DFT (r2SCAN) predicts that an O vacancy with 2 N in place of 2 O beside it near the interface of amorphous Al2O3 on amorphous InGaZnO4 (0.7 Å into the amorphous InGaZnO4 from interface 2) (remark: one site in one model; the glass itself may hold the carrier; the defect moves or rebonds away from this site; includes a wider rearrangement of the stack; an unsure charge correction; the same calculation in HSE06 missed its lab check) has an ε(+4/+1) − E$_{VBM}$, a-InGaZnO$_4$ of 1.20 eV and an ε(+4/0) − E$_{VBM}$, a-InGaZnO$_4$ of 1.21 eV.

r2SCAN+rVV10 gives tetragonal P42/nmc ZrO$_2$ with Dy substituting 12.5% of the cation sites and charge-compensating vacancies on 3.12% of the O sites (σ = 0, single SQS configuration, Zr$_{28}$Dy$_4$O$_{62}$) a mass density ρ of 6.414 g cm⁻³ and an effective polar phonon frequency of 241 cm⁻¹.